When Sc8Ge3BiTe4 in R-3m is calculated with DFT-r2SCAN, the Bi 6s electron count per atom (filled states) is 1.6, the bismuth 6s band centre (filled states only, Fermi level at zero) is -11.41 eV, the Bi 6p electron count per atom (filled states) is 3.9, the bismuth 6p band centre (filled states only, Fermi level at zero) is -2.77 eV, the Te 5s electron count per atom (filled states) is 1.7 and the tellurium 5s band centre (filled states only, Fermi level at zero) is -12.19 eV.